{"formula": "La2O2(O2)", "sg": "C2/m", "xc": "DFT (r2SCAN)", "valence-band separation E_v1 − E_v2 [eV]": 0.06}
{"formula": "F4HKOTe", "sg": "P2_1, No. 4", "xc": "DFT (r2SCAN)", "valence-band separation E_v1 − E_v2 [eV]": 0.00}
{"formula": "CuAlI2Cl2", "sg": "C2", "xc": "r2SCAN+rVV10", "valence-band separation E_v1 − E_v2 [eV]": 0.04}
{"formula": "rubidium magnesium arsenide (Rb2Mg5As4)", "sg": "Cmcm, No. 63", "xc": "r2SCAN+rVV10", "valence-band separation E_v1 − E_v2 [eV]": 0.00}
{"formula": "terbium selenide (Tb2Se3)", "sg": "Pnma, No. 62", "xc": "DFT (r2SCAN)", "valence-band separation E_v1 − E_v2 [eV]": 0.24}
{"formula": "rubidium scandium titanium sulfide (Rb2Sc2TiS6)", "sg": "C2/m, No. 12", "xc": "r2SCAN+rVV10", "valence-band separation E_v1 − E_v2 [eV]": 0.00}
{"formula": "cesium thallium zinc fluoride (CsTlZnF4)", "sg": "P2_1/m, No. 11", "xc": "DFT (r2SCAN)", "valence-band separation E_v1 − E_v2 [eV]": 0.05}
{"formula": "Ba(NO2)2·H2O", "sg": "P6_5, No. 170", "xc": "DFT (r2SCAN)", "valence-band separation E_v1 − E_v2 [eV]": 0.00}
{"formula": "Rb2Pt(IO3)6", "sg": "R-3", "xc": "DFT (r2SCAN)", "valence-band separation E_v1 − E_v2 [eV]": 0.00}
{"formula": "copper mercury aluminum telluride (CuHg2AlTe4)", "sg": "Pmn2_1, No. 31", "xc": "r2SCAN+rVV10", "valence-band separation E_v1 − E_v2 [eV]": 0.01}
{"formula": "C12H16N2O5", "sg": "P-1", "xc": "r2SCAN+rVV10", "valence-band separation E_v1 − E_v2 [eV]": 0.07}
{"formula": "zinc beryllium fluoride (ZnBe2F6)", "sg": "C2/c, No. 15", "xc": "DFT (r2SCAN)", "valence-band separation E_v1 − E_v2 [eV]": 0.00}
{"formula": "K2CdSb(SH)S3", "sg": "P-1", "xc": "r2SCAN+rVV10", "valence-band separation E_v1 − E_v2 [eV]": 0.02}
{"formula": "KLuO2", "sg": "R-3m", "xc": "DFT (r2SCAN)", "valence-band separation E_v1 − E_v2 [eV]": 0.00}
{"formula": "Ca2AuP", "sg": "R-3m", "xc": "r2SCAN+rVV10", "valence-band separation E_v1 − E_v2 [eV]": 0.00}
{"formula": "lead gallium bromide (PbGa2Br4)", "sg": "Cmmm, No. 65", "xc": "r2SCAN+rVV10", "valence-band separation E_v1 − E_v2 [eV]": 2.26}